DFT results

Q: What does ωB97X-D3(BJ) give for gaseous Mo(OH)4⁺ (doublet, cation of: tetrahydroxomolybdenum)?
A: The center-to-ligand d_min(Mo–O) is 1.807 Å, the longest centre–ligand distance r_max(Mo–O) is 1.819 Å, the smallest oxygen–molybdenum–oxygen angle is 102 ° and the largest O–Mo–O bond angle is 113 °.

Task: estimate the ωB97X-D3(BJ) result for gaseous MoO(OEt)⁻ (triplet, anion of: ethoxooxomolybdenum).
Answer: center-to-ligand d_min(Mo–O) 1.703 Å, longest centre–ligand distance r_max(Mo–O) 1.919 Å and bond angle ∠(O–Mo–O) 142 °

Q: What does ωB97X-D3(BJ) give for gaseous MoO(OEt)⁺ (triplet, cation of: ethoxooxomolybdenum)?
A: The center-to-ligand d_min(Mo–O) is 1.631 Å, the longest centre–ligand distance r_max(Mo–O) is 1.815 Å and the bond angle ∠(O–Mo–O) is 130 °.